Compound; Space group; System; Method; Average DOS within approximately ±0.2 eV of the Fermi level [states/eV per atom]; Average Fermi velocity [10⁵ m/s]; Strain energy per atom [meV/atom]; avg. in-plane stress (+ = tension) [GPa]
L12 TiAl3; Pm-3m, no. 221; -1.5% biaxial strain in the (001) plane; rSCAN; 0.543; 5.393; 5.824; -3.839